Calculated properties

non-crystalline In–Ga–Zn oxide with [In]:[Ga]:[Zn] = 1:2:1, Ga atom (bonded to 4 O; 3.17 Å from the defect) at an O vacancy holding one H (charge -1; as H on metal; the missing O was bonded to 1 In, 1 Ga and 1 Zn; nearest metals Ga at 1.8 Å, Zn at 2.1 Å, In at 2.6 Å, Zn at 3.0 Å and Ga at 3.2 Å)
functional: LAK on r2SCAN geometries
remark: such values missed their lab check; a learned potential made the glass; it may ionize in a larger cell; metals trap two of the electrons, and in HSE06 such forms are almost never as stable as charge +1
quadrupole interaction constant C_Q of the ⁷¹Ga nucleus: -12.6 MHz

Ga-Zn-O in the amorphous phase (Ga:Zn at. ratio 5:1), Ga atom (bonded to 4 O; 3.07 Å from the defect) at interstitial H (charge +1; as a hydroxyl; nearest metals Ga at 2.3 Å, Ga at 2.4 Å, Ga at 2.6 Å, Zn at 2.6 Å and Ga at 3.1 Å)
functional: HSE06 on r2SCAN geometries
remark: such values missed their lab check; a learned potential made the glass; the sign means little, as η is near 1
quadrupole interaction constant C_Q of the ⁷¹Ga nucleus: -10.1 MHz

non-crystalline In–Ga–Zn oxide with [In]:[Ga]:[Zn] = 1:4:1, Ga atom (bonded to 4 O; 3.32 Å from the defect) at interstitial H (charge +1; as a hydroxyl; nearest metals Ga at 2.4 Å, In at 2.8 Å, Ga at 2.8 Å, Ga at 3.0 Å and In at 3.1 Å)
functional: HSE06 on r2SCAN geometries
remark: such values missed their lab check; a learned potential made the glass
quadrupole interaction constant C_Q of the ⁷¹Ga nucleus: 21.1 MHz

Ga-Zn-O in the amorphous phase (Ga:Zn at. ratio 1:1), Ga atom (bonded to 5 O; 2.70 Å from the defect) at interstitial H (charge +1; as a hydroxyl; nearest metals Zn at 2.4 Å, Zn at 2.4 Å, Zn at 2.4 Å, Zn at 2.7 Å and Ga at 2.7 Å)
functional: HSE06 on r2SCAN geometries
remark: such values missed their lab check; a learned potential made the glass
quadrupole interaction constant C_Q of the ⁷¹Ga nucleus: -20.3 MHz

In-Ga-O in the amorphous phase (In:Ga at. ratio 1:2), Ga atom (bonded to 4 O; to 5 O without the defect; 2.97 Å from the defect) at an O vacancy (charge +2; the missing O was bonded to 1 In and 2 Ga; nearest metals In at 2.1 Å, Ga at 2.2 Å, Ga at 2.4 Å, Ga at 3.0 Å and Ga at 3.7 Å)
functional: LAK on r2SCAN geometries
remark: such values missed their lab check; a learned potential made the glass; includes a lasting rearrangement of the glass
quadrupole interaction constant C_Q of the ⁷¹Ga nucleus: -16.6 MHz

In-Ga-O in the amorphous phase (In:Ga at. ratio 1:5), Ga atom (bonded to 4 O; 3.05 Å from the defect) at interstitial H (charge -1; as a hydroxyl; nearest metals Ga at 2.4 Å, Ga at 2.5 Å, In at 2.6 Å, Ga at 3.0 Å and Ga at 3.1 Å)
functional: r2SCAN
remark: such values missed their lab check; a learned potential made the glass; metals trap two of the electrons, and in HSE06 such forms are almost never as stable as charge +1
quadrupole interaction constant C_Q of the ⁷¹Ga nucleus: -17.6 MHz
asymmetry parameter η of the electric field gradient tensor: 0.51

non-crystalline In–Ga–Zn oxide with [In]:[Ga]:[Zn] = 2:3:1, Ga atom (with a share of the trapped electrons; neighbours O at 1.81, 1.91 and 1.95 Å; nearest metal In at 2.57 Å; 3.46 Å from the defect) at interstitial H (charge -1; as a hydroxyl; nearest metals Ga at 2.3 Å, Zn at 2.5 Å, Zn at 2.8 Å, Ga at 2.9 Å and In at 2.9 Å)
functional: LAK on r2SCAN geometries
remark: such values missed their lab check; a learned potential made the glass; it may ionize in a larger cell; metals trap two of the electrons, and in HSE06 such forms are almost never as stable as charge +1
quadrupole interaction constant C_Q of the ⁷¹Ga nucleus: -27.4 MHz
asymmetry parameter η of the electric field gradient tensor: 0.85

amorphous Ga2O3, Ga atom (bonded to 4 O; 3.74 Å from the defect) at an O vacancy (charge +2; the missing O was bonded to 3 Ga; nearest metals Ga at 2.4 Å, Ga at 2.7 Å, Ga at 2.8 Å, Ga at 3.0 Å and Ga at 3.0 Å)
functional: HSE06 on r2SCAN geometries
remark: such values missed their lab check; a learned potential made the glass
quadrupole interaction constant C_Q of the ⁷¹Ga nucleus: -9.6 MHz